{"formula": "monoclinic ZrO₂ of space group P21/c doped with La (12.5% of cation sites) and Ti (6.25% of cation sites), compensated by vacancies on 3.12% of O sites", "case": "cell and ions relaxed to zero stress, single Zr₂₆La₄Ti₂O₆₂ SQS cell", "xc": "DFT-PBEsol", "remark": "not checked against measurements", "average high-frequency dielectric constant ε∞": 5.31}
{"formula": "the 180° domain wall on (010) in polar orthorhombic (Pca21) Hf0.5Zr0.5O2", "case": "with the tetragonal pattern reversed and the polar layers shifted by half a cell, cations ordered in planes that alternate along c, at -3% biaxial strain across the polar axis", "xc": "DFT-PBEsol", "remark": "not checked against measurements; the cell's two walls differ", "domain-wall energy [mJ/m²]": 236.3, "energy barrier for collective wall migration by one step (O remains in its cation tetrahedron) [mJ/m²]": 290.3}